r²SCAN+D3(BJ) run on SnTiO4 (space group No. 141) finished: volume per atom = 12 Å3/atom